compound, system, functional, remark, ²⁷Al isotropic hyperfine coupling constant [MHz], ²⁷Al anisotropic hyperfine constant b (A∥ = a + 2b) [MHz]
theta-Al2O3, "N substitutional on O complexed with a vacant Al site, charge -3, spin 1/2, on the Al site with 4 O at a mean 1.77 Å and the O site with 3 Al at a mean 1.83 Å, about Cs symmetry, nucleus: Al with 4 O at 1.75 to 1.78 Å, 4.25 Å from the atom with the most spin", HSE06, the isotropic part lacks core polarization, 5.95, 0.74
AlN, "Ge substitutional on Al complexed with an interstitial H atom, charge -1, spin 1/2, about Cs symmetry, nucleus: Al with 4 N at 1.84 to 1.91 Å, 3.3 Å from the atom with the most spin, mean of 2 alike", HSE06, "this charge is never the stable one; rough, as it's sensitive to the k-mesh; the isotropic part lacks core polarization", -6.01, -0.40